DFT results

trigonal LaScNi2Si2 (11-20) (P-3m1), film 8.2 angstroms in thickness
functional: HSE06 hybrid DFT
theoretical E_gap: 0.00 eV